Simulation summary

NaBi3 in Pmmm by r2SCAN meta-GGA => net magnetization 0.0 μ_B/atom